First-principles data

Compound & Symmetry & Case & Theory & Result \\
\hline
BiSb$_{3}$Te$_{6}$ & - & $\mathrm{V_{Te}}^{×}$ defect (site 6 of 6) in a sheet, 20-atom cell & PBE+D3 & electron affinity 4.2 eV \\
GeSi$_{5}$C$_{5}$Sn & Cm & $\mathrm{V_{C}}^{×}$ defect (site 3 of 3), 36-atom cell, from the pure elements & PET-OMat-S+D3(BJ) (machine-learned potential) & formation energy 0.4 eV \\